First-principles data

formula; space group; case; functional; remark; result
orthorhombic C3Si2Sn3; Fmm2, #42; -; PBEsol; -; lowest zone-center optical phonon frequency (negative if imaginary) 18.09 cm⁻¹
Heusler Pd2SnTi; -; -; vdW-DF3-opt2; -; ΔHf -0.61 eV/atom
tetragonal Ga5ScZn; P4/mmm, #123; -; PBEsol; without LO-TO splitting; maximum zone-center phonon frequency (no LO-TO splitting) 235 cm⁻¹
GaAl2P2As; Imm2; -; PET-OMAD-S (machine-learned potential); -; ΔHf -0.47 eV/atom
tetragonal Al2RhTi; P4mm, #99; -; PET-OMat-S (machine-learned potential); -; bulk modulus K 126 GPa
Ge6SiC; P3m1; +1.5% biaxial strain in the (0001) plane; LDA; -; mean atomic volume 19.3 Å³/atom
monoclinic Cd2HgMgS4; Pm, #6; uniaxial strain ∥ [001]: +2.4%; MS-PBEl; -; "strain energy per atom 2.189 meV/atom; σ_uniaxial (tensile > 0) 1.256 GPa"
rhombohedral Al6Si5; R-3c, #167; -; r²SCAN+D3(BJ)-ATM; -; calculated minimum direct energy gap 1.121 eV
tetragonal AlBaSr2; P4mm, #99; -; HSE06; -; bulk modulus K 16 GPa
tetragonal C4HfNb2V; I4/mmm, #139; -; PBEsol; -; bulk modulus K 297 GPa
Ti2Te; P63/mmc; -; MACE-MPA-0 (machine-learned potential); -; lowest zone-center optical phonon frequency (negative if imaginary) 65.12 cm⁻¹
orthorhombic SbSr; Immm, #71; -; r2SCAN; without LO-TO splitting; maximum zone-center phonon frequency (no LO-TO splitting) 176 cm⁻¹